* gas-phase dissociative electron attachment e⁻ + Y(iPr)Cl2 → Y(iPr)Cl⁻ (rearranged) + Cl: B2GP-PLYP-D3(BJ)//ωB97X-D3(BJ) (remark: not checked against measurements) 0 K thermochemical threshold energy 4.35 eV
* gas-phase dissociative ionization e⁻ + TeH(NHtBu) → Te(NHtBu)⁺ + H + 2 e⁻: r²SCAN-D4//ωB97X-D3(BJ) (remark: not checked against measurements; a ground state's spin is unsure) 0 K thermochemical threshold energy 9.87 eV
* the gas-phase dissociative ionization e⁻ + SiMe3(NMe2) → SiMe3 + NMe2⁺ (rearranged) + 2 e⁻: B2GP-PLYP-D3(BJ)//ωB97X-D3(BJ) (remark: not checked against measurements) 0 K thermochemical threshold energy 9.77 eV
* electron attachment to an isolated La(NCO)3 molecule with dissociation into neutral La(NCO)2 and the NCO⁻ anion: PBE0-D3(BJ)//ωB97X-D3(BJ) (remark: not checked against measurements) 0 K thermochemical threshold energy 1.73 eV
* gas-phase dissociative electron attachment e⁻ + AsMe2(NEt2) → AsMe(NEt2)⁻ + CH3: r²SCAN-D4//ωB97X-D3(BJ) (remark: not checked against measurements) 0 K thermochemical threshold energy 1.68 eV
* gas-phase dissociative ionization e⁻ + PdH(hfac) → Pd(hfac)⁺ + H + 2 e⁻, hfac: hexafluoroacetylacetonato: ωB97M-V//ωB97X-D3(BJ) (remark: not checked against measurements) 0 K thermochemical threshold energy 10.97 eV
* gas-phase dissociative electron attachment e⁻ + MoF5(hmds) → MoF4(hmds) + F⁻, hmds: bis(trimethylsilyl)amido: B2GP-PLYP-D3(BJ)//ωB97X-D3(BJ) (remark: not checked against measurements) 0 K thermochemical threshold energy 0.08 eV
* gas-phase dissociative electron attachment e⁻ + MgCl(NEt2) → Mg(NEt2)⁻ + Cl: CCSD(T)//ωB97X-D3(BJ) (remark: not checked against measurements) 0 K thermochemical threshold energy 3.82 eV
* gas-phase dissociative ionization e⁻ + Y(NH2)(NMe2)2 → Y(NH2)(NMe2) + NMe2⁺ (rearranged) + 2 e⁻: B2GP-PLYP-D3(BJ)//ωB97X-D3(BJ) (remark: not checked against measurements) 0 K thermochemical threshold energy 9.34 eV
* gas-phase ion-pair formation e⁻ + BMe2(dmae) → BMe(dmae)⁺ + CH3⁻ + e⁻, dmae: 2-dimethylaminoethoxo: r²SCAN-D4//ωB97X-D3(BJ) (remark: not checked against measurements) 0 K thermochemical threshold energy 7.74 eV
* gas-phase dissociative ionization e⁻ + AlCl2(iPr-amd) → AlCl(iPr-amd) + Cl⁺ + 2 e⁻, iPr-amd: N,N'-diisopropylacetamidinato: B2GP-PLYP-D3(BJ)//ωB97X-D3(BJ) (remark: not checked against measurements) 0 K thermochemical threshold energy 18.25 eV
* polar dissociation of an isolated FeF(CO)3 molecule to Fe(CO)3⁺ and F⁻ by electron impact: CCSD(T)//ωB97X-D3(BJ) (remark: not checked against measurements; some of this molecule's thresholds have a large triples correction; a ground state's spin is unsure) 0 K thermochemical threshold energy 8.28 eV
* dissociative ionization of gaseous Co(CF3)(CO)3 to Co(CO)3⁺ + CF3 + 2e⁻ by electron impact: r²SCAN-D4//ωB97X-D3(BJ) (remark: not checked against measurements; a ground state's spin is unsure) 0 K thermochemical threshold energy 9.80 eV
* the gas-phase dissociative electron attachment e⁻ + Ga(NH2)(NHtBu)2 → Ga(NHtBu)2⁻ + NH2: r²SCAN-D4//ωB97X-D3(BJ) (remark: not checked against measurements) 0 K thermochemical threshold energy 2.00 eV
* the gas-phase dissociative ionization e⁻ + Sc(OH)(OEt)2 → Sc(OEt)2 + OH⁺ + 2 e⁻: CCSD(T)//ωB97X-D3(BJ) (remark: not checked against measurements) 0 K thermochemical threshold energy 18.41 eV
* gas-phase dissociative electron attachment e⁻ + Zr(OMe)3(OSiMe3) → Zr(OMe)3⁻ + OSiMe3: r²SCAN-D4//ωB97X-D3(BJ) (remark: not checked against measurements) 0 K thermochemical threshold energy 5.29 eV
* gas-phase dissociative ionization e⁻ + Y(NH2)(NEtMe)2 → Y(NH2)(NEtMe)⁺ (rearranged) + NEtMe + 2 e⁻: r²SCAN-D4//ωB97X-D3(BJ) (remark: not checked against measurements) 0 K thermochemical threshold energy 8.43 eV
* gas-phase dissociative ionization e⁻ + InMe2(iPr-amd) → InMe2⁺ + iPr-amd + 2 e⁻, iPr-amd: N,N'-diisopropylacetamidinato: r²SCAN-D4//ωB97X-D3(BJ) (remark: not checked against measurements) 0 K thermochemical threshold energy 9.41 eV
* the gas-phase dissociative electron attachment e⁻ + 4-MeOC6H4NH2 → C6H6N (SMILES Nc1cc[c]cc1) + OCH3⁻, parent molecule: 4-methoxyaniline: CCSD(T)//ωB97X-D3(BJ) (remark: not checked against measurements) 0 K thermochemical threshold energy 2.77 eV
* gas-phase dissociative electron attachment e⁻ + CrO2Et2 → Cr(O)Et2⁻ + O: r²SCAN-D4//ωB97X-D3(BJ) (remark: not checked against measurements; the double hybrid and the other functionals disagree) 0 K thermochemical threshold energy 4.51 eV
* gas-phase dissociative ionization e⁻ + GeH(NMe2)2 → Ge(NMe2)2⁺ + H + 2 e⁻: CCSD(T)//ωB97X-D3(BJ) (remark: not checked against measurements) 0 K thermochemical threshold energy 8.71 eV
* gas-phase dissociative electron attachment e⁻ + Zr(OMe)4(OMe2) → Zr(OMe)3(OMe2) + OCH3⁻: r²SCAN-D4//ωB97X-D3(BJ) (remark: not checked against measurements) 0 K thermochemical threshold energy 3.22 eV
* electron-attachment-induced cleavage of vapor-phase NbF4Cl into neutral NbF4 and the atomic chlorine anion: CCSD(T)//ωB97X-D3(BJ) (remark: not checked against measurements) 0 K thermochemical threshold energy 0.09 eV
* gas-phase ion-pair formation e⁻ + GaMePh → GaPh⁺ + CH3⁻ + e⁻: CCSD(T)//ωB97X-D3(BJ) (remark: not checked against measurements) 0 K thermochemical threshold energy 9.07 eV